Computed values

Calculations on MnFePtCo (P4mm) with optB86b-vdW yield a density of states within about 0.2 eV of the Fermi level of 0.840 states/eV per atom, a spin polarisation near the Fermi level of -38.77 % and a largest spin moment on one atom of 3.355 μB.
With PBEsol, we obtain for epsilon-Ti2N (P42/mnm) a density of states within about 0.2 eV of the Fermi level of 0.475 states/eV per atom.
With PBEsol, we obtain for pyrite-type NiS2(001) surface (5.5 Å thick film) a density of states within about 0.2 eV of the Fermi level of 0.505 states/eV per atom.
With r2SCAN, we obtain for L10 PdZn (P4/mmm) a density of states within about 0.2 eV of the Fermi level of 0.214 states/eV per atom and a mean Fermi velocity of 11.02 10⁵ m/s.
With PBE, we obtain for CoFe(010) surface (Imma) (5.9 Å thick film) a density of states within about 0.2 eV of the Fermi level of 0.794 states/eV per atom, a spin polarisation near the Fermi level of -58.78 % and a largest spin moment on one atom of 2.674 μB.
Calculations on Pt2GeSi(110) surface (Pmc21) (9.3 Å thick film) with revPBE yield a density of states within about 0.2 eV of the Fermi level of 0.279 states/eV per atom.
Calculations on Mo5As4 (I4/m) with PBE yield a density of states within about 0.2 eV of the Fermi level of 0.471 states/eV per atom.
Calculations on HfAl (P-6m2) with r2SCAN+D3(BJ)-ATM yield a density of states within about 0.2 eV of the Fermi level of 1.026 states/eV per atom and a mean Fermi velocity of 3.938 10⁵ m/s.
With RPBE, we obtain for a (100) film of IrCo2Ni (about 10 Å thick ({100} on the underlying tetragonal axes), with Rh for the outermost Co) a density of states within about 0.2 eV of the Fermi level of 1.256 states/eV per atom, a spin polarisation near the Fermi level of -31.95 % and a largest spin moment on one atom of 1.829 μB.
Calculations on body-centered cubic Mo(001) surface (9.5 Å thick film) with PBEsol yield a density of states within about 0.2 eV of the Fermi level of 0.958 states/eV per atom.
With SCAN, we obtain for TaP(11-20) surface (P-6m2) (9.9 Å thick film) a density of states within about 0.2 eV of the Fermi level of 0.384 states/eV per atom.
Calculations on PdNiBi2 (P-3m1) with PBE yield a density of states within about 0.2 eV of the Fermi level of 0.586 states/eV per atom and a mean Fermi velocity of 6.533 10⁵ m/s.
With PBE, we obtain for Cu2Zn(100) surface (C2/m) (7.9 Å thick film) a density of states within about 0.2 eV of the Fermi level of 0.271 states/eV per atom.
With PBEsol, we obtain for a film with its surfaces parallel to the (110) planes of ScPdSb (~9 Å thick, indexed on the ordered crystal's axes, outermost Sb replaced by Ga) a density of states within about 0.2 eV of the Fermi level of 0.548 states/eV per atom.
Calculations on the (10-10) surface of CoPd (R-3m) (6.1 Å film) with PBEsol yield a density of states within about 0.2 eV of the Fermi level of 1.230 states/eV per atom, a spin polarisation near the Fermi level of -75.53 % and a largest spin moment on one atom of 1.944 μB.
Experiment gives Fe0.6Ni0.4 (alloy, Fm-3m) an ordered moment of 2.44 μB (polycrystal, for Fe, 298 K, disordered, neutron scattering). Calculations on Fe3Ni2 (Immm) with vdW-DF-cx yield a density of states within about 0.2 eV of the Fermi level of 0.867 states/eV per atom, a spin polarisation near the Fermi level of -52.82 % and a largest spin moment on one atom of 2.600 μB.